When *SiH2F → *SiH2 + *F on the Ni/Si-terminated NiSi(111) facet is calculated with r2SCAN+rVV10//rev-vdW-DF2 (remark: the same calculation in rev-vdW-DF2 missed its lab check), the activation barrier from the adsorbed reactant is 0.54 eV.
When the step acac → CH3C(O)CHC(CH2)O + H with all species adsorbed on ruthenium (0001) (acac: acetylacetonate) is calculated with RPBE//rev-vdW-DF2, the activation barrier from the adsorbed reactant is 0.34 eV.
When the reaction W(CH3C(CH2)(CH3)N)* → W* + CH3C(CH2)(CH3)N* on Si-terminated tetragonal WSi2(112) is calculated with RPBE//rev-vdW-DF2 (remark: the saddle has no imaginary mode on a rigid slab; the barrier may be too low, as DFT didn't follow the whole path; a much lower path may exist; an earlier saddle may be higher), the activation barrier from the adsorbed reactant is 2.07 eV.
When the SiCl2I* → SiClI* + Cl* step on the Si-terminated PtSi(011) slab (axes b < a < c) is calculated with RPBE//rev-vdW-DF2, the activation barrier from the adsorbed reactant is 0.66 eV.
We ran optB88-vdW//rev-vdW-DF2 on CCN* dissociation into CN* and C* on the Al-terminated RuAl(100) surface (remark: the same calculation in rev-vdW-DF2 missed its lab check) and found that its activation barrier from the adsorbed reactant is 1.81 eV.
When *CC(O)CO → *CC(C)O + *O over Mo(111) is calculated with optB88-vdW//rev-vdW-DF2 (remark: the same calculation in rev-vdW-DF2 missed its lab check), the activation barrier from the adsorbed reactant is 0.81 eV.
When the reaction Al(N(CH3)2)2(CH3)* → Al(N(CH3)2)2* + CH3* on Al-terminated Al3Ti(110) is calculated with rev-vdW-DF2 (remark: this method missed its lab check), the activation barrier from the adsorbed reactant is 0.72 eV and the energy of the transition state relative to the gas-phase reactant is -1.89 eV.
When dissociation of adsorbed SiHCl into SiH* and Cl* on Si-terminated TaSi2(10-12) is calculated with r2SCAN+rVV10//rev-vdW-DF2 (remark: the same calculation in rev-vdW-DF2 missed its lab check), the activation barrier from the adsorbed reactant is 0.76 eV.
When the decomposition of adsorbed cyclic CH(O)CHCHCHCH to adsorbed cyclopentadienyl and adsorbed atomic oxygen on the (211) surface of rhodium is calculated with optB88-vdW//rev-vdW-DF2 (remark: the same calculation in rev-vdW-DF2 missed its lab check), the activation barrier from the adsorbed reactant is 0.54 eV.
We ran rev-vdW-DF2 on the elementary step cyclo[CCHCH(O)CHCHCH]* → cyclo[CCH(O)CHCCHCH]* + H* on the W(110) surface (remark: this method missed its lab check) and found that its activation barrier from the adsorbed reactant is 1.11 eV.
When the reaction Al(CH3O)(CH3)2* → Al(CH3)2* + CH3O* on Al-terminated Al3Ta(110) is calculated with optB88-vdW//rev-vdW-DF2 (remark: the same calculation in rev-vdW-DF2 missed its lab check), the activation barrier from the adsorbed reactant is 0.78 eV and the energy of the transition state relative to the gas-phase reactant is -1.21 eV.
When *CH3N(C)CH2 → *CH3N(C)CH + *H over Ni(111) is calculated with r2SCAN+rVV10//rev-vdW-DF2 (remark: the same calculation in rev-vdW-DF2 missed its lab check), the activation barrier from the adsorbed reactant is 0.74 eV.
We ran rev-vdW-DF2 on dissociation of adsorbed SiH2F into SiHF* and H* on Si-terminated NbSi2(10-12) (remark: this method missed its lab check; further bonds break past the saddle) and found that its activation barrier from the adsorbed reactant is 0.11 eV.
When the reaction Ir(CH3NC(CH2)NCH3)(CO)2* → Ir(CO)2* + CH3NC(CH2)NCH3* on Si-terminated IrSi(011) (axes b < a < c) is calculated with rev-vdW-DF2 (remark: this method missed its lab check), the activation barrier from the adsorbed reactant is 0.56 eV.
When the reaction C2H5* → CH3CH* + H* on Mo/Si-terminated tetragonal MoSi2(110) is calculated with optB88-vdW//rev-vdW-DF2 (remark: the same calculation in rev-vdW-DF2 missed its lab check), the activation barrier from the adsorbed reactant is 0.58 eV.
We ran RPBE//rev-vdW-DF2 on the reaction Al(CH3CH(CH2)CH3)2I* → Al(CH3CH(CH2)CH3)2* + I* on Al-terminated γ-TiAl(110) (remark: only an estimate, as no saddle converged; the top lies below the separated reactants or products) and found that its activation barrier from the adsorbed reactant is -0.02 eV and its energy of the transition state relative to the gas-phase reactant is -0.09 eV.